Computed values

With r2SCAN+rVV10, we obtain for K2PmErTe4 (P2/m) a number of 5p electrons per tellurium atom in filled states of 4.8 and an occupied Te 5p band centre relative to the VBM of -1.70 eV.

With r2SCAN meta-GGA, we obtain for TiWNi6 (P-6m2) a number of 3d electrons per titanium atom in filled states of 2.9, a normalized first moment of the occupied Ti 3d projected density of states about EF of -2.91 eV, a number of 5d electrons per tungsten atom in filled states of 5.1, a normalized first moment of the occupied W 5d projected density of states about EF of -3.71 eV, a number of 3d electrons per nickel atom in filled states of 8.8 and a normalized first moment of the occupied Ni 3d projected density of states about EF of -2.45 eV.

With r2SCAN meta-GGA, we obtain for Sc5SbSe5 (C2/m) a number of 3d electrons per scandium atom in filled states of 1.8, a normalized first moment of the occupied Sc 3d projected density of states about EF of -3.43 eV, a number of 5s electrons per antimony atom in filled states of 1.5, a normalized first moment of the occupied Sb 5s projected density of states about EF of -10.35 eV, a number of 5p electrons per antimony atom in filled states of 4.0 and a normalized first moment of the occupied Sb 5p projected density of states about EF of -3.26 eV.

Calculations on PdGeRuO6 (P42nm) with r2SCAN meta-GGA yield a number of 4d electrons per palladium atom in filled states of 7.9, an occupied Pd 4d band centre relative to the VBM of -4.40 eV, a number of 4s electrons per germanium atom in filled states of 0.6, an occupied Ge 4s band centre relative to the VBM of -8.81 eV, a number of 4p electrons per germanium atom in filled states of 0.9 and an occupied Ge 4p band centre relative to the VBM of -6.14 eV.

With r2SCAN meta-GGA, we obtain for SrMg5Cu2 (Immm) a number of 3d electrons per copper atom in filled states of 9.9 and a normalized first moment of the occupied Cu 3d projected density of states about EF of -3.09 eV.

Calculations on CaLa2O4 (Fd-3m) with r2SCAN meta-GGA yield a number of 5d electrons per lanthanum atom in filled states of 1.2, an occupied La 5d band centre relative to the VBM of -1.45 eV, a number of 4f electrons per lanthanum atom in filled states of 0.2, an occupied La 4f band centre relative to the VBM of -0.65 eV, a number of 2p electrons per oxygen atom in filled states of 4.9 and an occupied O 2p band centre relative to the VBM of -0.97 eV.

With r2SCAN meta-GGA, we obtain for La2CoCu3Ge4 (P-4m2) a number of 5d electrons per lanthanum atom in filled states of 2.3, a normalized first moment of the occupied La 5d projected density of states about EF of -2.69 eV, a number of 4f electrons per lanthanum atom in filled states of 0.2, a normalized first moment of the occupied La 4f projected density of states about EF of -1.89 eV, a number of 3d electrons per cobalt atom in filled states of 7.7 and a normalized first moment of the occupied Co 3d projected density of states about EF of -2.46 eV.

With r2SCAN+U, we obtain for quadruple perovskite LaCu3Mn4O12 a number of 5d electrons per lanthanum atom in filled states of 1.2, a normalized first moment of the occupied La 5d projected density of states about EF of -4.26 eV, a number of 4f electrons per lanthanum atom in filled states of 0.2, a normalized first moment of the occupied La 4f projected density of states about EF of -3.08 eV, a number of 3d electrons per copper atom in filled states of 9.2 and a normalized first moment of the occupied Cu 3d projected density of states about EF of -4.12 eV.